Within r²SCAN+D3(BJ)-ATM, a neutral copper monovacancy (V_Cu) in MgCu2Zn4 (I4/mmm) (cell size N_atoms = 28) is found to have a density of states within about 0.4 eV of the Fermi level of 0.291 states/eV per atom.

Ni4TiSi3 (Cmm2) was studied in DFT (r2SCAN), where its density of states within about 0.4 eV of the Fermi level equals 0.451 states/eV per atom.

Within r²SCAN+SOC, Sr3Pd4Sb4 (Pmmm) is found to have a density of states within about 0.4 eV of the Fermi level of 0.306 states/eV per atom.

paramontroseite vanadium dioxide was studied in DFT (PBEsol), where its density of states within about 0.4 eV of the Fermi level equals 0.512 states/eV per atom, its spin polarisation near the Fermi level equals 86.08 % and its largest spin moment on one atom equals 0.840 μB.

A nickel-on-platinum substitution (Ni_Pt) (site 5 of 6) in Pt6Pd4Si5 (C2) (substituted fraction x = 1/12) was studied in hybrid DFT (HSE06), where its density of states within about 0.4 eV of the Fermi level equals 0.279 states/eV per atom.

Within DFT (PBEsol), Cr substituting for Nb in rock-salt NbC (Fm-3m) (1 in 16) is found to have a density of states within about 0.4 eV of the Fermi level of 0.404 states/eV per atom, a spin polarisation near the Fermi level of 5.89 % and a largest spin moment on one atom of 1.401 μB.

A strontium-on-calcium substitution (Sr_Ca) in Ca2YPt9 (C2/m) (substituted fraction x = 1/6) was studied in hybrid DFT (HSE06), where its density of states within about 0.4 eV of the Fermi level equals 0.488 states/eV per atom.

A neutral germanium antisite on the cobalt site (Ge_Co) in CaCoCuGe2 (I-4m2) (cell size N_atoms = 25) was studied in DFT (r2SCAN), where its density of states within about 0.4 eV of the Fermi level equals 0.389 states/eV per atom, its spin polarisation near the Fermi level equals -15.89 % and its largest spin moment on one atom equals 1.230 μB.